Simulation summary

According to GLLB-SC, ordered Ge$_{0.5}$Si$_{2.5}$N$_4$ (I$\bar{4}$) ((110) plane strained biaxially by -1%) has a calculated band gap of 6.0 eV.

According to PBE0@PBE, KSrHfBiO$_6$ (F$\bar{4}$3m) has a calculated band gap of 3.6 eV.

According to PBE+D3(BJ), LiTi$_3$Se$_6$ (P$\bar{3}$m1) ((0001) plane strained biaxially by +1.2%) has a volume of 20 Å³ per atom.

According to vdW-DF, NbAs2 (I4/mmm) has a DOS within ~0.2 eV of E$_F$ of 0.567 states/eV per atom and an average v$_F$ of 7.422 10⁵ m/s.

According to DFT-PBEsol, PdFe (P$\bar{6}$m2) (remark: doubtful) has a ΔE$_f$ of 0.0 eV/atom.

At the DFT-r2SCAN level, rutile (titanium dioxide) ((001) plane strained biaxially by -0.75%) (remark: doubtful) shows a CBM effective mass of 0.88 m₀. When unstrained TiO2 (anatase, I41/amd) is measured, the electron mass is 1 m_e (smallest effective mass, slightly oxygen-deficient).

At the DFT-PBEsol level, rhodochrosite (MnCO3) (R-3c) shows a ρ$_{calc}$ of 3.816 g/cc, a nearest-neighbor distance averaged over all atoms of 1.469 angstrom, an a-axis length of 4.750 angstrom, a c-axis lattice parameter of 15.36 angstrom and a ⟨d⟩ from the Mn site to its 6 NNs of 2.164 angstrom. When it is measured, the density is 3.7 g/cm³ (rhodochrosite, at STP) and a = 4.777, c = 15.664 Å (rhodochrosite).

According to SCAN, ordered Sc$_{0.5}$In$_{0.5}$N (Pmm2) (biaxially strained by +1.5% in the (001) plane, cell otherwise fixed) (remark: doubtful) has a directional harmonic mean hole mass ⟨1/m$_h$*⟩⁻¹ of 0.841 m₀.